First-principles data

DFT-r2SCAN gives hexagonal IrAl$_3$ (space group No. 194) (Na3As-type structure, in tension along [0001], other stresses relaxed) a length of the most stretched Ir–Al bond at 12.5% tensile strain of 2.924 Å, a length of the most stretched Ir–Al bond at 15% tensile strain of 3.016 Å and a length of the most stretched Ir–Al bond at 17.5% tensile strain of 3.113 Å.